Simulation summary

reaction Ir(cyclo[CCHCHCHCH])(C2H4)2* → Ir(C2H4)2* + cyclo[CCHCHCHCH]* on Si-terminated IrSi(011) (axes b < a < c); RPBE//rev-vdW-DF2; barrier height from the adsorbed reactant to the transition state: 0.70 eV
surface reaction CH3CO_ads → CH3C_ads + O_ads on single-crystal Rh(211); rev-vdW-DF2 (remark: this method missed its lab check); barrier height from the adsorbed reactant to the transition state: 0.89 eV
reaction tmeda* → CH3N(CH2)CH2CH2N(CH3)CH3* + H* on Si-terminated CoSi2(111), tmeda: tetramethylethylenediamine; optB88-vdW//rev-vdW-DF2 (remark: the same calculation in rev-vdW-DF2 missed its lab check); barrier height from the adsorbed reactant to the transition state: 1.32 eV; transition-state energy relative to the gas-phase reactant: -0.38 eV
surface reaction SiCl2_ads → SiCl_ads + Cl_ads on single-crystal Mo(111); rev-vdW-DF2 (remark: this method missed its lab check; further bonds break past the saddle); barrier height from the adsorbed reactant to the transition state: 0.07 eV; transition-state energy relative to the gas-phase reactant: -3.36 eV
surface reaction SiI3N(C(CH3)(NCH3))(CH3)(ads) → SiI2N(C(CH3)(NCH3))(CH3)(ads) + I(ads) on RuSi(110) (CsCl structure type, Ru/Si termination); optB88-vdW//rev-vdW-DF2 (remark: the same calculation in rev-vdW-DF2 missed its lab check; a lower, chelated state may have been missed); barrier height from the adsorbed reactant to the transition state: 0.10 eV
the reaction Ti(N(CH3)2)3(Cp)* → Ti(N(CH3)2)3* + (Cp)* on Al-terminated Al3Ti(110); r2SCAN+rVV10//rev-vdW-DF2 (remark: the same calculation in rev-vdW-DF2 missed its lab check; the barrier may be too low, as DFT didn't follow the whole path; DFT didn't follow the whole path); barrier height from the adsorbed reactant to the transition state: 1.23 eV; transition-state energy relative to the gas-phase reactant: 0.03 eV
cleavage of hydrogen from surface-bound CH3CHCH, with CH2CHCH and H both staying adsorbed, on C54-TiSi2(111) terminated by silicon; optB88-vdW//rev-vdW-DF2 (remark: the same calculation in rev-vdW-DF2 missed its lab check); barrier height from the adsorbed reactant to the transition state: 1.31 eV
surface reaction CHNC_ads → CH_ads + CN_ads over Ru(0001); optB88-vdW//rev-vdW-DF2 (remark: the same calculation in rev-vdW-DF2 missed its lab check); barrier height from the adsorbed reactant to the transition state: 0.50 eV